Calculated properties

Formula	Space group	Method	Formation energy [eV per atom]	observed
K3W3O10	Cmcm	r²SCAN	-2.36	-
CuPt2Ru2IrO12	Cmmm, orthorhombic	r²SCAN	-0.86	-
Ta15C13	R-3m	r²SCAN	-0.70	-
Nb2O5 (diniobium pentoxide)	I-4, tetragonal	r²SCAN	-2.88	Nb2O5 (phase not stated): formation enthalpy -454.7 kcal/mol (298 K)
Ca6In2NF	Fm-3m, cubic	r²SCAN	-1.22	-
Ba13W10O39	R-3m, rhombohedral	r²SCAN	-2.81	-
BaCuGa	Pnma, orthorhombic	r²SCAN	-0.22	-
LiCa2Mg2AlN4	P21/c	r²SCAN	-1.09	-
CsB2C4N	Amm2	r²SCAN+rVV10	-0.45	-
BaCa2O3	P-3m1	r²SCAN	-2.98	-
MoZnGa2Al12Sb16	I-42m, tetragonal	r²SCAN+rVV10	-0.13	-
KHTe2O6F2	P1, triclinic	r²SCAN+rVV10	-1.50	-